An ordered monolayer of the thiol C2H6S (R-SH → RS* + ½ H2, R = ethyl) on pristine NiAl(110) (3.46 molecules per nm², 2 per cell) was studied in rev-vdW-DF2 (remark: not checked against measurements), where its energy change per molecule on reaction of the gas with the uncoated surface (negative if energy is released) equals -1.27 eV, its ΔE_rxn per unit area (vs uncoated surface + gas, negative if exothermic) equals -4.4 eV/nm² and its work function of the bare surface equals 4.91 eV.
An ordered monolayer of the sulfonic acid C6H6O3S (R-SO3H → RSO3* + H*, R = phenyl, H* on a surface anion) on bare (001) surface of the monoclinic polymorph of ZrO₂ (3.73 molecules per nm², 1 per cell) was studied in optB88-vdW on rev-vdW-DF2 geometries (remark: not checked against measurements; the surface may rebuild to a lower form; includes a rearrangement of the surface), where its energy change per molecule on reaction of the gas with the uncoated surface (negative if energy is released) equals -3.05 eV.
An ordered monolayer of the phosphonic acid C8H19O3P (R-PO(OH)2 → RPO3H* + ½ H2, R = octyl) on clean niobium (110) surface (4.34 molecules per nm², 1 per cell) was studied in optB88-vdW on rev-vdW-DF2 geometries (remark: not checked against measurements), where its energy change per molecule on reaction of the gas with the uncoated surface (negative if energy is released) equals -4.04 eV.
An ordered monolayer of the sulfonic acid C6H6O3S (R-SO3H → RSO3* + ½ H2, R = phenyl) on clean silver (111) surface (3.97 molecules per nm², 2 per cell) was studied in rev-vdW-DF2 (remark: not checked against measurements), where its energy change per molecule on reaction of the gas with the uncoated surface (negative if energy is released) equals -1.11 eV, its ΔE_rxn per unit area (vs uncoated surface + gas, negative if exothermic) equals -4.4 eV/nm² and its work function of the bare surface equals 4.80 eV.
Within r2SCAN+rVV10 on rev-vdW-DF2 geometries, an ordered monolayer of the alkyne C10H18 (R-C≡CH → RCC* + ½ H2, R = octyl) on clean aluminum (111) surface (3.63 molecules per nm², 1 per cell) (remark: not checked against measurements; a thicker slab binds a little more weakly) is found to have an energy change per molecule on reaction of the gas with the uncoated surface (negative if energy is released) of -1.11 eV.
Within rev-vdW-DF2, an ordered monolayer of the phosphonic acid C4H11O3P (R-PO(OH)2 → RPO3H* + ½ H2, R = butyl) on bare θ-TaN(0001), ending in Ta (4.48 molecules per nm², 1 per cell) (remark: not checked against measurements; the uncoated surface has a lower, rebuilt form) is found to have an energy change per molecule on reaction of the gas with the uncoated surface (negative if energy is released) of -3.37 eV and a ΔE_rxn per unit area (vs uncoated surface + gas, negative if exothermic) of -15.1 eV/nm².
Within r2SCAN+rVV10 on rev-vdW-DF2 geometries, an ordered monolayer of the amine C18H39N (R-NH2 → RNH2*, R = octadecyl) on bare Rh(111) (4.02 molecules per nm², 1 per cell) (remark: not checked against measurements) is found to have an energy change per molecule on reaction of the gas with the uncoated surface (negative if energy is released) of -2.81 eV and a work function of the bare surface of 5.24 eV.
An ordered monolayer of the amine C4H11N (R-NH2 → RNH2*, R = butyl) on clean rhenium (0001) surface (5.08 molecules per nm², 1 per cell) was studied in BEEF-vdW on rev-vdW-DF2 geometries (remark: not checked against measurements), where its energy change per molecule on reaction of the gas with the uncoated surface (negative if energy is released) equals -0.78 eV and its work function of the bare surface equals 5.22 eV.
An ordered monolayer of the phosphonic acid C12H24F3O3P (R-PO(OH)2 → RPO3H* + H*, R = 12,12,12-trifluorododecyl, H* on a surface anion) on pristine GaN(10-10) (3.04 molecules per nm², 1 per cell) was studied in optB88-vdW on rev-vdW-DF2 geometries (remark: not checked against measurements; protons moved, so the layer isn't quite the equation's product), where its energy change per molecule on reaction of the gas with the uncoated surface (negative if energy is released) equals -6.64 eV.
Within BEEF-vdW on rev-vdW-DF2 geometries, an ordered monolayer of the silanetriol C11H24O3Si (O-H* + R-Si(OH)3 → O-Si(OH)2R* + H2O, R = undec-10-enyl) on β-Si3N4(0001) with 6.0 OH and 6.0 NH per nm² (2 molecules per nm², 1 per cell) (remark: not checked against measurements; the silanes aren't cross-linked; the uncoated surface has a lower, rebuilt form) is found to have an energy change per molecule on reaction of the gas with the uncoated surface (negative if energy is released) of -1.28 eV.
An ordered monolayer of the amine C6H7N (R-NH2 → RNH2*, R = phenyl) on unpassivated (110) face of rutile-structured TiO₂ (5.23 molecules per nm², 2 per cell) was studied in r2SCAN+rVV10 on rev-vdW-DF2 geometries (remark: not checked against measurements; sensitive to the slab's thickness; not every molecule is bonded to the surface), where its energy change per molecule on reaction of the gas with the uncoated surface (negative if energy is released) equals -1.19 eV.
An ordered monolayer of the thiol C6H6S (R-SH → RS* + H*, R = phenyl, H* on a surface anion) on adsorbate-free β-phase Ga₂O₃(010) (4.37 molecules per nm², 3 per cell) was studied in BEEF-vdW on rev-vdW-DF2 geometries (remark: not checked against measurements; the uncoated surface has a lower, rebuilt form), where its energy change per molecule on reaction of the gas with the uncoated surface (negative if energy is released) equals -1.66 eV.
Within BEEF-vdW on rev-vdW-DF2 geometries, an ordered monolayer of the aminosilane C10H17NSi (O-H* + R-SiMe2(NMe2) → O-SiMe2R* + HNMe2, R = phenyl) on hydroxylated α-Al₂O₃(1-102) (terminal OH: 4.1 per nm², bridging OH: 4.1 per nm²) (2.05 molecules per nm², 1 per cell) (remark: not checked against measurements) is found to have an energy change per molecule on reaction of the gas with the uncoated surface (negative if energy is released) of -0.91 eV.
An ordered monolayer of the sulfonic acid C18H38O3S (R-SO3H → RSO3* + ½ H2, R = octadecyl) on pristine RuAl(110) (3.19 molecules per nm², 2 per cell) was studied in rev-vdW-DF2 (remark: not checked against measurements; r2SCAN+rVV10's magnetism here may be an artefact), where its energy change per molecule on reaction of the gas with the uncoated surface (negative if energy is released) equals -3.06 eV, its ΔE_rxn per unit area (vs uncoated surface + gas, negative if exothermic) equals -9.8 eV/nm² and its work function of the bare surface equals 4.96 eV.
An ordered monolayer of the carboxylic acid C5H10O2 (R-COOH → RCOO* + ½ H2, R = butyl) on bare β-Mo2N(001) (3.69 molecules per nm², 2 per cell) was studied in BEEF-vdW on rev-vdW-DF2 geometries (remark: not checked against measurements; r2SCAN+rVV10's magnetism here may be an artefact; the uncoated surface has a lower, rebuilt form), where its energy change per molecule on reaction of the gas with the uncoated surface (negative if energy is released) equals -2.32 eV.
Within r2SCAN+rVV10 on rev-vdW-DF2 geometries, an ordered monolayer of the thiol C4H10S (R-SH → RS* + H*, R = butyl, H* on a surface anion) on uncoated hexagonal La₂O₃ (0001) (4.99 molecules per nm², 2 per cell) (remark: not checked against measurements; includes a rearrangement of the surface) is found to have an energy change per molecule on reaction of the gas with the uncoated surface (negative if energy is released) of -1.42 eV.
Within rev-vdW-DF2, an ordered monolayer of the sulfonic acid C10H5F17O3S (R-SO3H → RSO3* + H*, R = 1H,1H,2H,2H-perfluorodecyl, H* on a surface anion) on bare rutile SnO2(110) (1.86 molecules per nm², 2 per cell) (remark: not checked against measurements; sensitive to the slab's thickness) is found to have an energy change per molecule on reaction of the gas with the uncoated surface (negative if energy is released) of -3.60 eV and a ΔE_rxn per unit area (vs uncoated surface + gas, negative if exothermic) of -6.7 eV/nm².
An ordered monolayer of the phosphonic acid C4H11O3P (R-PO(OH)2 → RPO3H* + H*, R = butyl, H* on a surface anion) on bare rutile GeO2(110) (3.74 molecules per nm², 2 per cell) was studied in r2SCAN+rVV10 on rev-vdW-DF2 geometries (remark: not checked against measurements; sensitive to the slab's thickness; a proton has passed between the heads, so the equation gives their average form), where its energy change per molecule on reaction of the gas with the uncoated surface (negative if energy is released) equals -3.20 eV.
An ordered monolayer of the carboxylic acid C12H22O2 (R-COOH → RCOO* + ½ H2, R = undec-10-enyl) on clean ruthenium (0001) surface (3.97 molecules per nm², 1 per cell) was studied in r2SCAN+rVV10 on rev-vdW-DF2 geometries (remark: not checked against measurements), where its energy change per molecule on reaction of the gas with the uncoated surface (negative if energy is released) equals -2.24 eV and its work function of the bare surface equals 5.17 eV.
Within optB88-vdW on rev-vdW-DF2 geometries, an ordered monolayer of the thiol C6H6S (R-SH → RS* + ½ H2, R = phenyl) on clean nickel (111) surface (4.81 molecules per nm², 2 per cell) (remark: not checked against measurements) is found to have an energy change per molecule on reaction of the gas with the uncoated surface (negative if energy is released) of -1.96 eV.
Within r2SCAN+rVV10 on rev-vdW-DF2 geometries, an ordered monolayer of the alkene C6H12 (C-H* + R-CH=CH2 → C-CH2CH2R*, R = butyl) on H-terminated diamond(111), with one H on each top C atom (5.21 molecules per nm², 2 per cell) (remark: not checked against measurements) is found to have an energy change per molecule on reaction of the gas with the uncoated surface (negative if energy is released) of -0.70 eV.
An ordered monolayer of the thiol C6H5F9S (R-SH → RS* + H*, R = 1H,1H,2H,2H-perfluorohexyl, H* on a surface anion) on bare ZnO(10-10) in the wurtzite structure (1.99 molecules per nm², 1 per cell) was studied in BEEF-vdW on rev-vdW-DF2 geometries (remark: not checked against measurements), where its energy change per molecule on reaction of the gas with the uncoated surface (negative if energy is released) equals -2.27 eV.
Within rev-vdW-DF2, an ordered monolayer of the amine C4H11N (R-NH2 → RNH2*, R = butyl) on clean gold (111) surface (3.92 molecules per nm², 2 per cell) (remark: not checked against measurements; without the herringbone reconstruction; not every molecule is bonded to the surface) is found to have an energy change per molecule on reaction of the gas with the uncoated surface (negative if energy is released) of -0.92 eV and a ΔE_rxn per unit area (vs uncoated surface + gas, negative if exothermic) of -3.6 eV/nm².
Within optB88-vdW on rev-vdW-DF2 geometries, an ordered monolayer of the phosphonic acid C8H19O3P (R-PO(OH)2 → RPO3H* + ½ H2, R = octyl) on clean titanium (0001) surface (3.85 molecules per nm², 2 per cell) (remark: not checked against measurements; r2SCAN+rVV10's magnetism here may be an artefact; a packing with broken molecules is lower, so the layer may not last; without spin, though the layer may be magnetic) is found to have an energy change per molecule on reaction of the gas with the uncoated surface (negative if energy is released) of -4.79 eV.